First-principles data

DFT-r2SCAN gives Zn2InAl2 (space group I4/mmm) a wavelength of the reflectance dip of 630 nm and a reflectivity at the dip wavelength of 74 %.
r2SCAN+rVV10 predicts that Bi3Te4 (space group Cmmm, No. 65) has a wavelength of the reflectance dip of 410 nm and a reflectivity at the dip wavelength of 62 %.
DFT-r2SCAN predicts that Mo4ZnGaC2 (space group P-6m2) has a wavelength of the reflectance dip of 550 nm and a reflectivity at the dip wavelength of 46 %.
r2SCAN+rVV10 predicts that ordered CoSe0.5S1.5 (space group P-3m1, No. 164) has a wavelength of the reflectance dip of 690 nm and a reflectivity at the dip wavelength of 45 %.
r2SCAN+rVV10 gives Sc4SbTe3 (space group I4/mmm, No. 139) a wavelength of the reflectance dip of 730 nm and a reflectivity at the dip wavelength of 24 %.
DFT-r2SCAN gives Ti2TaPb (space group P4/mmm, No. 123) a wavelength of the reflectance dip of 620 nm and a reflectivity at the dip wavelength of 48 %.
DFT-r2SCAN predicts that Ra2PtScO6 (space group Fm-3m, No. 225) has a wavelength of the reflectance dip of 680 nm and a reflectivity at the dip wavelength of 10 %.
DFT-r2SCAN gives LaIr2SnSb (space group P4/nmm, No. 129) a wavelength of the reflectance dip of 580 nm and a reflectivity at the dip wavelength of 40 %.
DFT-r2SCAN predicts that LaYAl2 (space group Amm2, No. 38) has a wavelength of the reflectance dip of 580 nm and a reflectivity at the dip wavelength of 48 %.
DFT-r2SCAN gives Sc2ZrCu4Si4 (space group Immm, No. 71) a wavelength of the reflectance dip of 700 nm and a reflectivity at the dip wavelength of 46 %.
DFT-r2SCAN gives Mg4ZrAg (space group P4/mmm, No. 123) a wavelength of the reflectance dip of 720 nm and a reflectivity at the dip wavelength of 57 %.
DFT-r2SCAN gives SrMg3Ga2 (space group C2/m, No. 12) a wavelength of the reflectance dip of 740 nm and a reflectivity at the dip wavelength of 58 %.